r²SCAN+rVV10//rev-vdW-DF2 run on solid Hf(C5H5)2Cl2, molecular crystal, space group P-1, 4 formula units per primitive cell, hypothetical packing copied from the Zr analogue (remark: the same calculation in rev-vdW-DF2 missed its lab check on differences between like compounds) finished: static sublimation energy (no vibrations) = 114.9 kJ/mol, sublimation enthalpy at 298 K = 109.6 kJ/mol
PBE0-D4//rev-vdW-DF2 run on solid Cu(C7H10F6NO)2 (C7H10F6NO has SMILES CNC(C)CC([O-])(C(F)(F)F)C(F)(F)F), 2 formula units per primitive cell of the P2/c molecular crystal (remark: the same calculation in rev-vdW-DF2 missed its lab check on differences between like compounds) finished: static sublimation energy (no vibrations) = 106.3 kJ/mol, sublimation enthalpy at 298 K = 100.5 kJ/mol, D4 dispersion part of the static sublimation energy = 96.3 kJ/mol
rev-vdW-DF2 run on solid Cu(C7H10F6NO2)2 (C7H10F6NO2 has SMILES COCCNCC([O-])(C(F)(F)F)C(F)(F)F), 3 formula units per primitive cell of the P-1 molecular crystal (remark: this method missed its lab check on differences between like compounds; this functional's sublimation energies depend on the pseudopotentials) finished: static sublimation energy (no vibrations) = 160.6 kJ/mol, sublimation enthalpy at 298 K = 155.1 kJ/mol, energy to separate the crystal into unrelaxed molecules = 182.0 kJ/mol, energy change of a free molecule on relaxing from its shape in the crystal = -21.5 kJ/mol
r²SCAN+rVV10//rev-vdW-DF2 run on solid Ti(C7H7)(C5H5) (C7H7 has SMILES C1=CC=C[CH-]C=C1), molecular crystal, space group Pnma, 4 formula units per primitive cell, hypothetical packing copied from the Zr analogue (remark: the same calculation in rev-vdW-DF2 missed its lab check on differences between like compounds) finished: static sublimation energy (no vibrations) = 107.4 kJ/mol, sublimation enthalpy at 298 K = 101.4 kJ/mol
rev-vdW-DF2 run on solid Ti(C9H13)(C5H5)Cl2 (C9H13 has SMILES CCCCc1ccc[cH-]1), molecular crystal, space group Pna21, 4 formula units per primitive cell, hypothetical packing copied from the Zr analogue (remark: this method missed its lab check on differences between like compounds; this functional's sublimation energies depend on the pseudopotentials) finished: static sublimation energy (no vibrations) = 135.0 kJ/mol, sublimation enthalpy at 298 K (estimated as the static energy minus 2RT) = 130.1 kJ/mol, energy to separate the crystal into unrelaxed molecules = 140.3 kJ/mol, energy change of a free molecule on relaxing from its shape in the crystal = -5.3 kJ/mol
PBE0-D4//rev-vdW-DF2 run on solid Zr(C9H16NO2)2(NEt2)2 (C9H16NO2 has SMILES COCCCN=C(C)C=C(C)[O-]), 2 formula units per primitive cell of the C2/c molecular crystal (remark: the same calculation in rev-vdW-DF2 missed its lab check on differences between like compounds) finished: static sublimation energy (no vibrations) = 129.7 kJ/mol, sublimation enthalpy at 298 K (estimated as the static energy minus 2RT) = 124.7 kJ/mol, D4 dispersion part of the static sublimation energy = 157.3 kJ/mol
r²SCAN-D4//rev-vdW-DF2 run on the sublimation 1/2 Nb2Cl10(s) → NbCl5(g), molecular crystal, space group C2/m, 3 formula units per primitive cell (remark: the same calculation in rev-vdW-DF2 missed its lab check on differences between like compounds) finished: static sublimation energy (no vibrations) = 71.4 kJ/mol, sublimation enthalpy at 298 K = 66.6 kJ/mol
PBE0-D4//rev-vdW-DF2 run on solid Ga(dmae)2Cl, molecular crystal, space group Pna21, 4 formula units per primitive cell, an ordered model of a disordered crystal (remark: the same calculation in rev-vdW-DF2 missed its lab check on differences between like compounds) finished: static sublimation energy (no vibrations) = 98.6 kJ/mol, sublimation enthalpy at 298 K = 93.1 kJ/mol, D4 dispersion part of the static sublimation energy = 92.6 kJ/mol
rev-vdW-DF2 run on solid SiH3I, molecular crystal, space group P21/c, 4 formula units per primitive cell (remark: this method missed its lab check on differences between like compounds; this functional's sublimation energies depend on the pseudopotentials) finished: static sublimation energy (no vibrations) = 48.3 kJ/mol, sublimation enthalpy at 298 K = 43.6 kJ/mol, energy to separate the crystal into unrelaxed molecules = 49.9 kJ/mol, energy change of a free molecule on relaxing from its shape in the crystal = -1.7 kJ/mol
rev-vdW-DF2 run on solid Ga(C7H9N)Cl2H (C7H9N has SMILES Cc1cncc(C)c1), molecular crystal, space group P21/c, 4 formula units per primitive cell (remark: this method missed its lab check on differences between like compounds; this functional's sublimation energies depend on the pseudopotentials) finished: static sublimation energy (no vibrations) = 121.3 kJ/mol, sublimation enthalpy at 298 K = 114.9 kJ/mol, energy to separate the crystal into unrelaxed molecules = 126.8 kJ/mol, energy change of a free molecule on relaxing from its shape in the crystal = -5.5 kJ/mol
r²SCAN-D4//rev-vdW-DF2 run on sublimation 1/2 In2(C7H10F6NO2)2(Me)4(s) → InC9F6H16NO2(g) (C7H10F6NO2 has SMILES COCCNCC([O-])(C(F)(F)F)C(F)(F)F), 2 formula units per primitive cell of the P21/c molecular crystal (remark: the same calculation in rev-vdW-DF2 missed its lab check on differences between like compounds) finished: static sublimation energy (no vibrations) = 130.5 kJ/mol, sublimation enthalpy at 298 K = 123.3 kJ/mol
rev-vdW-DF2 run on solid Pb(C6H12NS2)2 (C6H12NS2 has SMILES CCN(C(=S)[S-])C(C)C), 2 formula units per primitive cell of the C2/c molecular crystal (remark: this method missed its lab check on differences between like compounds; this functional's sublimation energies depend on the pseudopotentials) finished: static sublimation energy (no vibrations) = 174.6 kJ/mol, sublimation enthalpy at 298 K (estimated as the static energy minus 2RT) = 169.6 kJ/mol, energy to separate the crystal into unrelaxed molecules = 187.1 kJ/mol, energy change of a free molecule on relaxing from its shape in the crystal = -12.5 kJ/mol
r²SCAN-D4//rev-vdW-DF2 run on sublimation Al2(C7H16NO2)2(Me)4(s) → Al2(C7H16NO2)2(Me)4(g) (C7H16NO2 has SMILES COCCNCC(C)(C)[O-]), 2 formula units per primitive cell of the P-1 molecular crystal (remark: the same calculation in rev-vdW-DF2 missed its lab check on differences between like compounds) finished: static sublimation energy (no vibrations) = 135.3 kJ/mol, sublimation enthalpy at 298 K (estimated as the static energy minus 2RT) = 130.3 kJ/mol, D4 dispersion part of the static sublimation energy = 86.4 kJ/mol
r²SCAN-D4//rev-vdW-DF2 run on sublimation Al2(dmae)2(Me)4(s) → Al2(dmae)2(Me)4(g), molecular crystal, space group Pccn, 4 formula units per primitive cell, hypothetical packing copied from the In analogue (remark: the same calculation in rev-vdW-DF2 missed its lab check on differences between like compounds) finished: static sublimation energy (no vibrations) = 112.0 kJ/mol, sublimation enthalpy at 298 K = 107.2 kJ/mol, D4 dispersion part of the static sublimation energy = 68.9 kJ/mol
r²SCAN+rVV10//rev-vdW-DF2 run on solid Mo(C11H14)(CO)3 (C11H14 has SMILES CC1Cc2ccccc2C1C), molecular crystal, space group P212121, 4 formula units per primitive cell, hypothetical packing copied from the Cr analogue (remark: the same calculation in rev-vdW-DF2 missed its lab check on differences between like compounds) finished: static sublimation energy (no vibrations) = 126.4 kJ/mol, sublimation enthalpy at 298 K (estimated as the static energy minus 2RT) = 121.5 kJ/mol
r²SCAN+rVV10//rev-vdW-DF2 run on solid Ru(C16H36Si4)(CO)3 (C16H36Si4 has SMILES C[Si](C)(C)C1=C([Si](C)(C)C)C([Si](C)(C)C)=C1[Si](C)(C)C), 4 formula units per primitive cell of the P21/c molecular crystal (remark: the same calculation in rev-vdW-DF2 missed its lab check on differences between like compounds) finished: static sublimation energy (no vibrations) = 134.7 kJ/mol, sublimation enthalpy at 298 K (estimated as the static energy minus 2RT) = 129.7 kJ/mol
r²SCAN-D4//rev-vdW-DF2 run on sublimation Zn2(C14H25N2Si)2(Me)2(s) → Zn2(C14H25N2Si)2(Me)2(g) (C14H25N2Si has SMILES CC(C)C(C)(C)[Si](C)(C)[N-]Cc1ccccn1), 2 formula units per primitive cell of the P21/c molecular crystal (remark: the same calculation in rev-vdW-DF2 missed its lab check on differences between like compounds) finished: static sublimation energy (no vibrations) = 183.0 kJ/mol, sublimation enthalpy at 298 K (estimated as the static energy minus 2RT) = 178.1 kJ/mol, D4 dispersion part of the static sublimation energy = 129.4 kJ/mol
r²SCAN+rVV10//rev-vdW-DF2 run on solid Hf(C11H19NSi)Cl2 (C11H19NSi has SMILES CC(C)(C)[N-][Si](C)(C)c1ccc[cH-]1), hypothetical P-1 molecular crystal with the packing of its Ti counterpart, primitive cell with Z = 2, disorder represented by an ordered model (remark: the same calculation in rev-vdW-DF2 missed its lab check on differences between like compounds) finished: static sublimation energy (no vibrations) = 104.8 kJ/mol, sublimation enthalpy at 298 K (estimated as the static energy minus 2RT) = 99.8 kJ/mol
rev-vdW-DF2 run on the sublimation Cu2(C7H12N3)2(s) → Cu2(C7H12N3)2(g) (C7H12N3 has SMILES C1CN=C2[N-]CCCN2C1), molecular crystal, space group P21/c, 2 formula units per primitive cell (remark: this method missed its lab check on differences between like compounds; this functional's sublimation energies depend on the pseudopotentials) finished: static sublimation energy (no vibrations) = 170.2 kJ/mol, sublimation enthalpy at 298 K = 168.0 kJ/mol, energy to separate the crystal into unrelaxed molecules = 174.1 kJ/mol, energy change of a free molecule on relaxing from its shape in the crystal = -3.9 kJ/mol
rev-vdW-DF2 run on sublimation 1/2 Rh2(C3H3N2)2(CO)4(s) → RhC5H3N2O2(g) (C3H3N2 has SMILES c1cn[n-]c1), Pnma molecular crystal, 4 f.u. per primitive cell (remark: this method missed its lab check on differences between like compounds; this functional's sublimation energies depend on the pseudopotentials) finished: static sublimation energy (no vibrations) = 170.6 kJ/mol, sublimation enthalpy at 298 K (estimated as the static energy minus 2RT) = 165.7 kJ/mol
r²SCAN+rVV10//rev-vdW-DF2 run on sublimation Mg2(iPr-amd)4(s) → Mg2(iPr-amd)4(g), 2 formula units per primitive cell of the C2/c molecular crystal (remark: the same calculation in rev-vdW-DF2 missed its lab check on differences between like compounds) finished: static sublimation energy (no vibrations) = 176.6 kJ/mol, sublimation enthalpy at 298 K (estimated as the static energy minus 2RT) = 171.6 kJ/mol
r²SCAN+rVV10//rev-vdW-DF2 run on solid Zr(C16H22Si)Cl2 (C16H22Si has SMILES CC(C)(C)c1c[cH-]c([Si](C)(C)c2ccc[cH-]2)c1), molecular crystal, P21/c, Z = 4 (primitive cell), ordered model of the disordered structure (remark: the same calculation in rev-vdW-DF2 missed its lab check on differences between like compounds) finished: static sublimation energy (no vibrations) = 130.8 kJ/mol, sublimation enthalpy at 298 K (estimated as the static energy minus 2RT) = 125.9 kJ/mol
rev-vdW-DF2 run on the sublimation InBr3(s) → InBr3(g), layered structure, space group C2/m, 2 formula units per primitive cell (remark: this method missed its lab check on differences between like compounds; the volume may be wrong, to judge by measurements; this functional's sublimation energies depend on the pseudopotentials) finished: static sublimation energy (no vibrations) = 139.5 kJ/mol, sublimation enthalpy at 298 K = 134.7 kJ/mol
r²SCAN-D4//rev-vdW-DF2 run on La(C5H5)3 (solid), molecules joined by long bonds, space group P21/c, 8 formula units per primitive cell, hypothetical packing copied from the Ho analogue (remark: the same calculation in rev-vdW-DF2 missed its lab check on differences between like compounds) finished: static sublimation energy (no vibrations) = 139.8 kJ/mol, sublimation enthalpy at 298 K (estimated as the static energy minus 2RT) = 134.9 kJ/mol, D4 dispersion part of the static sublimation energy = 65.6 kJ/mol
r²SCAN+rVV10//rev-vdW-DF2 run on solid Al(iPr-guan)3, molecular solid, P-1, 2 f.u. per primitive cell, assumed isostructural with the indium analogue (remark: the same calculation in rev-vdW-DF2 missed its lab check on differences between like compounds) finished: static sublimation energy (no vibrations) = 157.0 kJ/mol, sublimation enthalpy at 298 K = 153.5 kJ/mol
r²SCAN-D4//rev-vdW-DF2 run on solid Al(C8H13O3)3 (C8H13O3 has SMILES CC([O-])=CC(=O)OC(C)(C)C), 4 formula units per primitive cell of the P21/c molecular crystal (remark: the same calculation in rev-vdW-DF2 missed its lab check on differences between like compounds; the volume may be wrong, to judge by measurements) finished: static sublimation energy (no vibrations) = 141.3 kJ/mol, sublimation enthalpy at 298 K (estimated as the static energy minus 2RT) = 136.4 kJ/mol, D4 dispersion part of the static sublimation energy = 104.3 kJ/mol
r²SCAN+rVV10//rev-vdW-DF2 run on solid Nb(C9H20N3)(NMe2)4 (C9H20N3 has SMILES CCN=C([N-]C(C)(C)C)N(C)C), molecular solid, P21/c, 4 f.u. per primitive cell, assumed isostructural with the tantalum analogue (remark: the same calculation in rev-vdW-DF2 missed its lab check on differences between like compounds) finished: static sublimation energy (no vibrations) = 131.4 kJ/mol, sublimation enthalpy at 298 K = 128.8 kJ/mol
r²SCAN+rVV10//rev-vdW-DF2 run on Ru(C11H16N)2 (solid), molecular crystal, space group P21212, 2 formula units per primitive cell, hypothetical packing copied from the Fe analogue (remark: the same calculation in rev-vdW-DF2 missed its lab check on differences between like compounds) finished: static sublimation energy (no vibrations) = 138.0 kJ/mol, sublimation enthalpy at 298 K (estimated as the static energy minus 2RT) = 133.1 kJ/mol
r²SCAN-D4//rev-vdW-DF2 run on sublimation Ga2(C6H12NO)2(Me)4(s) → Ga2(C6H12NO)2(Me)4(g) (C6H12NO has SMILES CC([O-])=NC(C)(C)C), molecular crystal, space group P-1, hypothetical packing copied from the Al analogue (remark: the same calculation in rev-vdW-DF2 missed its lab check on differences between like compounds; a free molecule has an imaginary mode) finished: static sublimation energy (no vibrations) = 113.8 kJ/mol, sublimation enthalpy at 298 K = 106.7 kJ/mol, D4 dispersion part of the static sublimation energy = 80.5 kJ/mol
r²SCAN-D4//rev-vdW-DF2 run on sublimation 1/6 Al6(C3H7N)6H6(s) → AlC3H8N(g) (C3H7N has SMILES CC(C)[N-2]), 4 formula units per primitive cell of the P-1 molecular crystal (remark: the same calculation in rev-vdW-DF2 missed its lab check on differences between like compounds) finished: static sublimation energy (no vibrations) = 545.5 kJ/mol, sublimation enthalpy at 298 K (estimated as the static energy minus 2RT) = 540.6 kJ/mol
PBE0-D4//rev-vdW-DF2 run on solid Sn(C8H14NS2)2(Me)2 (C8H14NS2 has SMILES CN(C(=S)[S-])C1CCCCC1), Pnma molecular crystal, 4 f.u. per primitive cell (remark: the same calculation in rev-vdW-DF2 missed its lab check on differences between like compounds) finished: static sublimation energy (no vibrations) = 163.4 kJ/mol, sublimation enthalpy at 298 K (estimated as the static energy minus 2RT) = 158.4 kJ/mol, D4 dispersion part of the static sublimation energy = 186.9 kJ/mol
rev-vdW-DF2 run on solid C14H36N8Si (SMILES CN(C)C(=N[Si](N=C(N(C)C)N(C)C)(N(C)C)N(C)C)N(C)C), molecular solid, P21/c, 4 f.u. per primitive cell, assumed isostructural with the germanium analogue (remark: this method missed its lab check on differences between like compounds; this functional's sublimation energies depend on the pseudopotentials) finished: static sublimation energy (no vibrations) = 134.3 kJ/mol, sublimation enthalpy at 298 K (estimated as the static energy minus 2RT) = 129.3 kJ/mol, energy to separate the crystal into unrelaxed molecules = 144.0 kJ/mol, energy change of a free molecule on relaxing from its shape in the crystal = -9.7 kJ/mol